DFT results

Crystal & Case & Functional & Remark & Fermi level above the amorphous In$_3$GaZn$_2$O$_8$ VBM at which charge states +2 and +1 have equal formation energy [eV] & (+2/+1) charge transition level below the CBM of amorphous In$_3$GaZn$_2$O$_8$ [eV] & Fermi level above the amorphous HfO$_2$ VBM at which charge states +2 and +1 have equal formation energy [eV] & (+2/+1) charge transition level below the CBM of amorphous HfO$_2$ [eV] \\
\hline
regular O atom (as a self-trapping site) near the interface of amorphous HfO2 on amorphous In3GaZn2O8 & at a depth of 6.2 Å in amorphous HfO$_2$ from interface 2, 2-fold coordinated by Hf & HSE06 & one site in one model; a metastable level; this method missed its lab check & 1.25 & 1.01 & 1.16 & 4.40 \\